crystal  space group  system  theory  mean outward displacement of first-shell atoms from the defect site [Å]  maximum atomic displacement in the host lattice [Å]
FeRhNi6  P-6m2  neutral Rh-on-Ni antisite (site 2 of 2), 24-atom cell  r2SCAN  0.031  0.050
Y2Pt2In3  C2/m  neutral In-on-Pt antisite, 28-atom cell  r2SCAN  0.087  0.175